Calculated properties

We ran HSE06 on r²SCAN geometries on an O atom (bonded to 4 In; 3.24 Å from the defect) at interstitial H (charge -1; as H on metal; nearest metals In at 1.8 Å, Zn at 2.1 Å, Ga at 2.7 Å, Zn at 3.1 Å and Ga at 3.5 Å) in amorphous In-Ga-Zn oxide (In:Ga:Zn = 3:2:1) (remark: such values missed their lab check; a learned potential made the glass; usually not the lowest form at this charge) and found that its ¹⁷O quadrupole coupling C_Q (eQV_zz/h) is -1.84 MHz.
We ran HSE06 on r²SCAN geometries on an O atom (bonded to 2 In and 1 Ga; 1.60 Å from the defect) at interstitial H (charge +1; as a hydroxyl; nearest metals In at 2.5 Å, In at 2.6 Å, In at 2.6 Å, In at 2.7 Å and Ga at 2.8 Å) in In-Ga-Zn oxide (amorphous, 4:1:1 metal atomic ratio) (remark: such values missed their lab check; a learned potential made the glass) and found that its ¹⁷O quadrupole coupling C_Q (eQV_zz/h) is 2.79 MHz.
When an O atom (bonded to 3 Ga; 2.62 Å from the defect) at an O vacancy holding one H (charge -1; as H on metal; the missing O was bonded to 1 In, 2 Ga and 1 Zn; nearest metals Ga at 1.7 Å, Zn at 2.1 Å, In at 2.3 Å, Ga at 2.6 Å and Ga at 3.4 Å) in In-Ga-Zn oxide (amorphous, 1:4:1 metal atomic ratio) is calculated with HSE06 on r²SCAN geometries (remark: such values missed their lab check; a learned potential made the glass; metals trap two of the electrons, and in HSE06 such forms are almost never as stable as charge +1; includes a lasting rearrangement of the glass), the ¹⁷O quadrupole coupling C_Q (eQV_zz/h) is 4.98 MHz.
When an O atom (bonded to 1 In and 2 Ga; 2.96 Å from the defect) at an O vacancy (charge 0; the missing O was bonded to 4 Ga; nearest metals Ga at 1.9 Å, Ga at 1.9 Å, Ga at 2.4 Å, Ga at 2.8 Å and Ga at 3.1 Å) in amorphous oxide of In and Ga in the atomic ratio 1:5 is calculated with LAK on r²SCAN geometries (remark: such values missed their lab check; a learned potential made the glass; includes a lasting rearrangement of the glass), the ¹⁷O quadrupole coupling C_Q (eQV_zz/h) is 6.39 MHz.
We ran HSE06 on r²SCAN geometries on an O atom (bonded to 3 Ga; 3.81 Å from the defect) at an O vacancy holding two H (charge +2; as one H on metal and a hydroxyl; the missing O was bonded to 2 Ga and 1 Zn; nearest metals Ga at 1.7 Å, Zn at 2.0 Å, Ga at 2.5 Å, Zn at 2.9 Å and Ga at 3.1 Å) in amorphous Ga-Zn oxide (Ga:Zn = 2:1) (remark: such values missed their lab check; a learned potential made the glass; includes a lasting rearrangement of the glass) and found that its ¹⁷O quadrupole coupling C_Q (eQV_zz/h) is 6.51 MHz.
When an O atom (bonded to 1 Ga and 2 Zn; 3.47 Å from the defect) at interstitial H (charge -1; as H on metal; nearest metals Zn at 1.6 Å, Zn at 1.7 Å, Ga at 2.5 Å, Zn at 2.9 Å and Zn at 2.9 Å) in amorphous oxide of Ga and Zn in the atomic ratio 1:2 is calculated with r2SCAN (remark: such values missed their lab check; a learned potential made the glass; usually not the lowest form at this charge; includes a lasting rearrangement of the glass), the ¹⁷O quadrupole coupling C_Q (eQV_zz/h) is 4.77 MHz and the asymmetry parameter η of the electric field gradient tensor is 0.40.
We ran LAK on r²SCAN geometries on an O atom (bonded to 2 In and 1 Zn; 2.79 Å from the defect) at an O vacancy holding one H (charge -1; as H on metal; the missing O was bonded to 3 In and 1 Ga; nearest metals Ga at 1.6 Å, In at 1.8 Å, In at 2.3 Å, In at 2.7 Å and In at 3.4 Å) in In-Ga-Zn oxide (amorphous, 3:1:1 metal atomic ratio) (remark: such values missed their lab check; a learned potential made the glass; metals trap two of the electrons, and in HSE06 such forms are almost never as stable as charge +1) and found that its ¹⁷O quadrupole coupling C_Q (eQV_zz/h) is 5.37 MHz.
When an O atom (bonded to 2 In and 2 Zn; 3.09 Å from the defect) at interstitial H (charge -1; as H on metal; nearest metals In at 2.0 Å, In at 2.1 Å, In at 2.8 Å, In at 3.0 Å and Zn at 3.0 Å) in amorphous oxide of In and Zn in the atomic ratio 2:1 is calculated with r2SCAN (remark: such values missed their lab check; a learned potential made the glass; usually not the lowest form at this charge; includes a lasting rearrangement of the glass), the ¹⁷O quadrupole coupling C_Q (eQV_zz/h) is 2.21 MHz and the asymmetry parameter η of the electric field gradient tensor is 0.48.
When an O atom (bonded to 1 In and 3 Zn; 2.81 Å from the defect) at an O vacancy with one H 3.6 Å away (charge -1; as H on metal; the missing O was bonded to 4 Zn; the metals nearest to the vacant site are Zn at 1.6 Å, In at 1.6 Å, Zn at 1.9 Å, Zn at 3.3 Å and Zn at 3.5 Å) in amorphous In-Ga-Zn oxide (In:Ga:Zn = 1:3:6) is calculated with LAK on r²SCAN geometries (remark: such values missed their lab check; a learned potential made the glass; metals trap two of the electrons, and in HSE06 such forms are almost never as stable as charge +1), the ¹⁷O quadrupole coupling C_Q (eQV_zz/h) is -1.46 MHz.
We ran HSE06 on r²SCAN geometries on an O atom (bonded to 2 In and 2 Ga; 2.65 Å from the defect) at an O vacancy with one H 4.3 Å away (charge -1; as H on metal; the missing O was bonded to 1 In and 2 Ga; the metals nearest to the vacant site are Ga at 1.6 Å, Ga at 1.7 Å, In at 1.8 Å, Ga at 2.7 Å and Ga at 4.2 Å) in amorphous oxide of In and Ga in the atomic ratio 1:1 (remark: such values missed their lab check; a learned potential made the glass; metals trap two of the electrons, and in HSE06 such forms are almost never as stable as charge +1) and found that its ¹⁷O quadrupole coupling C_Q (eQV_zz/h) is 2.48 MHz.
We ran HSE06 on r²SCAN geometries on an O atom (bonded to 3 Ga; 3.16 Å from the defect) at an O vacancy holding one H (charge +1; as H on metal; the missing O was bonded to 3 Ga; nearest metals Ga at 1.9 Å, Ga at 2.2 Å, Ga at 2.2 Å, Ga at 3.2 Å and Ga at 3.4 Å) in a-Ga2O3 (remark: such values missed their lab check; a learned potential made the glass) and found that its ¹⁷O quadrupole coupling C_Q (eQV_zz/h) is 5.91 MHz.
We ran HSE06 on r²SCAN geometries on an O atom (bonded to 1 Ga and 2 Zn; 2.79 Å from the defect) at an O vacancy (charge 0; the missing O was bonded to 2 Ga and 1 Zn; nearest metals Ga at 1.3 Å, Ga at 1.5 Å, Zn at 3.1 Å, Ga at 3.9 Å and In at 3.9 Å) in InGaZnO4 in a low-density amorphous state at 5.24 g/cm³ (remark: such values missed their lab check; a learned potential made the glass; the sign means little, as η is near 1) and found that its ¹⁷O quadrupole coupling C_Q (eQV_zz/h) is -4.76 MHz.
When an O atom (bonded to 1 In and 3 Zn; 2.93 Å from the defect) at an O vacancy holding one H (charge -1; as H on metal; the missing O was bonded to 3 In and 1 Zn; nearest metals In at 2.0 Å, Zn at 2.4 Å, In at 2.4 Å, In at 2.5 Å and Zn at 2.9 Å) in In-Ga-Zn oxide (amorphous, 2:1:3 metal atomic ratio) is calculated with HSE06 on r²SCAN geometries (remark: such values missed their lab check; a learned potential made the glass; metals trap two of the electrons, and in HSE06 such forms are almost never as stable as charge +1; includes a lasting rearrangement of the glass), the ¹⁷O quadrupole coupling C_Q (eQV_zz/h) is 2.90 MHz.
We ran r2SCAN on an O atom (of a hydroxyl; neighbours Ga at 2.06 Å (which has 6 O), Zn at 2.07 Å (4 O), Ga at 2.25 Å (5 O); H at 0.971 Å; 0.97 Å from the defect) at interstitial H (charge +1; as a hydroxyl; nearest metals Ga at 2.3 Å, Zn at 2.3 Å, Ga at 2.6 Å, Ga at 2.7 Å and Ga at 2.8 Å) in amorphous oxide of Ga and Zn in the atomic ratio 5:1 (remark: such values missed their lab check; a learned potential made the glass; includes a lasting rearrangement of the glass) and found that its ¹⁷O quadrupole coupling C_Q (eQV_zz/h) is -6.34 MHz and its asymmetry parameter η of the electric field gradient tensor is 0.48.
When an O atom (bonded to 2 In and 2 Zn; 4.00 Å from the defect) at two interstitial H from a split H2 (charge 0; as one H on metal and a hydroxyl; the metals nearest to either H are Zn at 1.6 Å, Zn at 1.9 Å, Ga at 2.3 Å, Zn at 2.5 Å and In at 2.7 Å) in In-Ga-Zn oxide (amorphous, 3:1:2 metal atomic ratio) is calculated with LAK on r²SCAN geometries (remark: such values missed their lab check; a learned potential made the glass; includes a lasting rearrangement of the glass), the ¹⁷O quadrupole coupling C_Q (eQV_zz/h) is 1.99 MHz.
We ran LAK on r²SCAN geometries on an O atom (bonded to 1 In and 3 Ga; 3.66 Å from the defect) at interstitial H (charge -1; as a hydroxyl; nearest metals Ga at 2.3 Å, In at 2.4 Å, In at 2.5 Å, In at 2.7 Å and In at 2.8 Å) in amorphous oxide of In and Ga in the atomic ratio 2:1 (remark: such values missed their lab check; a learned potential made the glass; it may ionize in a larger cell; metals trap two of the electrons, and in HSE06 such forms are almost never as stable as charge +1) and found that its ¹⁷O quadrupole coupling C_Q (eQV_zz/h) is -1.55 MHz.
When an O atom (bonded to 3 In and 1 Zn at 2.11 to 2.30 Å) in In-Ga-Zn oxide (amorphous, 5:1:3 metal atomic ratio) (defect-free, quenched sample 5) is calculated with r²SCAN with semicore states (remark: such values missed their lab check; a learned potential made the glass), the ¹⁷O quadrupole coupling C_Q (eQV_zz/h) is 3.32 MHz.
When an O atom (bonded to 2 In and 1 Ga; 3.37 Å from the defect) at an O vacancy with one H 3.9 Å away (charge -1; as H on metal; the missing O was bonded to 2 Ga and 1 Zn; the metals nearest to the vacant site are Ga at 1.3 Å, Ga at 2.1 Å, In at 2.1 Å, Ga at 3.3 Å and Ga at 3.4 Å) in In-Ga-Zn oxide (amorphous, 1:2:1 metal atomic ratio) is calculated with LAK on r²SCAN geometries (remark: such values missed their lab check; a learned potential made the glass; metals trap two of the electrons, and in HSE06 such forms are almost never as stable as charge +1), the ¹⁷O quadrupole coupling C_Q (eQV_zz/h) is 4.66 MHz.
When an O atom (bonded to 4 Zn; 3.97 Å from the defect) at interstitial H (charge +1; as a hydroxyl; nearest metals Zn at 2.4 Å, Zn at 2.4 Å, Zn at 2.6 Å, Zn at 2.6 Å and In at 2.7 Å) in amorphous oxide of In and Zn in the atomic ratio 1:5 is calculated with LAK on r²SCAN geometries (remark: such values missed their lab check; a learned potential made the glass), the ¹⁷O quadrupole coupling C_Q (eQV_zz/h) is 1.44 MHz.
We ran LAK on r²SCAN geometries on an O atom (bonded to 2 In and 2 Zn; 2.99 Å from the defect) at an O vacancy holding one H (charge -1; as H on metal; the missing O was bonded to 1 In and 3 Zn; nearest metals Zn at 2.2 Å, Zn at 2.2 Å, Zn at 2.2 Å, In at 2.3 Å and Zn at 2.7 Å) in amorphous oxide of In and Zn in the atomic ratio 1:1 (remark: such values missed their lab check; a learned potential made the glass; it may ionize in a larger cell; metals trap two of the electrons, and in HSE06 such forms are almost never as stable as charge +1) and found that its ¹⁷O quadrupole coupling C_Q (eQV_zz/h) is 0.84 MHz.
We ran HSE06 on r²SCAN geometries on an O atom (bonded to 3 In; 2.84 Å from the defect) at an O vacancy (charge 0; the missing O was bonded to 4 In; nearest metals In at 1.5 Å, In at 2.2 Å, In at 2.2 Å, In at 2.5 Å and In at 3.7 Å) in amorphous oxide of In and Ga in the atomic ratio 3:1 (remark: such values missed their lab check; a learned potential made the glass) and found that its ¹⁷O quadrupole coupling C_Q (eQV_zz/h) is 5.36 MHz.
We ran HSE06 on r²SCAN geometries on an O atom (bonded to 4 In; 3.82 Å from the defect) at interstitial H (charge -1; as a hydroxyl; nearest metals In at 2.6 Å, In at 2.7 Å, In at 2.7 Å, In at 2.9 Å and In at 3.5 Å) in a-In2O3 (remark: such values missed their lab check; a learned potential made the glass; it may ionize in a larger cell; metals trap two of the electrons, and in HSE06 such forms are almost never as stable as charge +1; includes a lasting rearrangement of the glass) and found that its ¹⁷O quadrupole coupling C_Q (eQV_zz/h) is 2.51 MHz.
When an O atom (bonded to 2 In and 1 Zn at 1.98 to 2.06 Å) in In-Ga-Zn oxide (amorphous, 5:1:6 metal atomic ratio) (defect-free, quenched sample 5) is calculated with r²SCAN with semicore states (remark: such values missed their lab check; a learned potential made the glass), the ¹⁷O quadrupole coupling C_Q (eQV_zz/h) is 4.31 MHz.
When an O atom (bonded to 2 In, 1 Ga and 1 Zn; to 2 In and 1 Ga without the defect; 2.94 Å from the defect) at an O vacancy holding two H (charge 0; as two H on metals; the missing O was bonded to 1 In, 1 Ga and 1 Zn; nearest metals Ga at 1.7 Å, Zn at 2.1 Å, In at 2.2 Å, Zn at 3.4 Å and Ga at 3.5 Å) in In-Ga-Zn oxide (amorphous, 2:1:2 metal atomic ratio) is calculated with r2SCAN (remark: such values missed their lab check; a learned potential made the glass), the ¹⁷O quadrupole coupling C_Q (eQV_zz/h) is -2.99 MHz and the asymmetry parameter η of the electric field gradient tensor is 0.42.
We ran LAK on r²SCAN geometries on an O atom (bonded to 1 In, 1 Ga and 1 Zn at 1.86 to 2.03 Å) in In-Ga-Zn oxide (amorphous, 1:1:4 metal atomic ratio) (defect-free, quenched sample 5) (remark: such values missed their lab check; a learned potential made the glass) and found that its ¹⁷O quadrupole coupling C_Q (eQV_zz/h) is 4.18 MHz.
When an O atom (bonded to 1 In and 2 Ga; 2.56 Å from the defect) at interstitial H (charge -1; as H on metal; nearest metals Ga at 1.9 Å, In at 1.9 Å, Ga at 3.0 Å, Ga at 3.2 Å and Ga at 3.3 Å) in In-Ga-Zn oxide (amorphous, 2:3:1 metal atomic ratio) is calculated with HSE06 on r²SCAN geometries (remark: such values missed their lab check; a learned potential made the glass; usually not the lowest form at this charge), the ¹⁷O quadrupole coupling C_Q (eQV_zz/h) is 5.14 MHz.
When an O atom (bonded to 2 Ga and 1 Zn; 2.93 Å from the defect) at interstitial H (charge -1; as a hydroxyl; nearest metals Ga at 2.3 Å, Zn at 2.4 Å, Zn at 2.7 Å, In at 2.8 Å and Ga at 2.8 Å) in amorphous In-Ga-Zn oxide (In:Ga:Zn = 1:3:2) is calculated with LAK on r²SCAN geometries (remark: such values missed their lab check; a learned potential made the glass; metals trap two of the electrons, and in HSE06 such forms are almost never as stable as charge +1; includes a lasting rearrangement of the glass), the ¹⁷O quadrupole coupling C_Q (eQV_zz/h) is 4.62 MHz.
We ran HSE06 on r²SCAN geometries on an O atom (bonded to 3 In and 1 Zn; 3.72 Å from the defect) at an O vacancy holding one H (charge +1; as H on metal; the missing O was bonded to 2 In and 1 Zn; nearest metals Zn at 1.9 Å, In at 2.2 Å, In at 2.5 Å, Zn at 3.2 Å and In at 3.2 Å) in amorphous oxide of In and Zn in the atomic ratio 5:1 (remark: such values missed their lab check; a learned potential made the glass; the sign means little, as η is near 1) and found that its ¹⁷O quadrupole coupling C_Q (eQV_zz/h) is -3.62 MHz.
When an O atom (bonded to 4 Zn at 1.95 to 2.01 Å) in amorphous In-Zn oxide (In:Zn = 1:2) (defect-free, quenched sample 7) is calculated with LAK on r²SCAN geometries (remark: such values missed their lab check; a learned potential made the glass), the ¹⁷O quadrupole coupling C_Q (eQV_zz/h) is 2.59 MHz.
When an O atom (bonded to 4 Zn; 3.44 Å from the defect) at an O vacancy (charge +2; the missing O was bonded to 4 Zn; nearest metals Zn at 2.2 Å, Zn at 2.4 Å, Zn at 2.5 Å, Zn at 2.8 Å and Zn at 3.5 Å) in amorphous oxide of In and Zn in the atomic ratio 1:3 is calculated with r2SCAN (remark: such values missed their lab check; a learned potential made the glass), the ¹⁷O quadrupole coupling C_Q (eQV_zz/h) is -1.40 MHz and the asymmetry parameter η of the electric field gradient tensor is 0.69.
When an O atom (bonded to 3 Ga at 1.84 to 1.98 Å) in amorphous oxide of In and Ga in the atomic ratio 1:2 (defect-free, quenched sample 4) is calculated with r²SCAN with semicore states (remark: such values missed their lab check; a learned potential made the glass), the ¹⁷O quadrupole coupling C_Q (eQV_zz/h) is 5.79 MHz.
We ran LAK on r²SCAN geometries on an O atom (bonded to 1 Ga and 2 Zn at 1.80 to 1.93 Å) in amorphous oxide of Ga and Zn in the atomic ratio 1:1 (defect-free, quenched sample 5) (remark: such values missed their lab check; a learned potential made the glass) and found that its ¹⁷O quadrupole coupling C_Q (eQV_zz/h) is 5.02 MHz.